Calculated properties

Compound, Case, Functional, Remark, "Core-level S 2p3/2 binding-energy shift (relative to S bonded to 2 C in gaseous thiophene, after adding the adsorbate-free surface's work function) [eV]"
"bare CoSi2(111), ending in a Si-Co-Si trilayer", "S atom (bonded to 2 C, and to Co of the surface) of intact adsorbed thiophene, coverage 0.91 per nm²", RPBE ΔSCF on r2SCAN+rVV10 geometries, not checked against measurements, -1.22